First-principles data

| Compound | Space group | System | Theory | Result |
|---|---|---|---|---|
| orthorhombic Ca1 P3 Pd4(100) surface | Pnma | - | r2SCAN | surface energy 0.6 J m⁻² |
| Zr5S2 | C2/c | (20-1) surface | the study of adsorption in HSE06 (starting from r2SCAN's structures) | H adsorption energy (HSE06) -1.19 eV |
| trigonal Mn2 Se6 Ti1 | P-3m1 | - | r2SCAN+rVV10 | computed E_g 0.0 eV |
| hexagonal Al1 Te1 | P63/mmc | - | rev-vdW-DF2 | heat of formation -0.4 eV atom⁻¹ |
| SrSeO4 | P21/c | start: r²SCAN | GW (G0W0 from r2SCAN) | computed E_g 7.4 eV |
| cubic Al20 Cr2 Y1 | Fd-3m | - | r2SCAN | heat of formation -0.1 eV atom⁻¹ |
| cubic Os1 Ru1 V2 | Fm-3m | - | r2SCAN | volumetric mass density 12.05 g/cm³; energy above the lowest-energy combination of other phases 26 meV per atom; cohesive energy per atom 6.27 eV atom⁻¹; electronic DOS g(E_F) 0.90 per eV per atom |
| cubic Ge53 Re1 | F-43m | - | r2SCAN | bulk elastic modulus 72 GPa |